With PBEsol at r²SCAN's lattice, we obtain for the Be_Zr defect in monoclinic zirconia (charge -2, C1 symmetry) a mean distance from Be to 3 O neighbours (for the defect's Be) of 1.558 Å.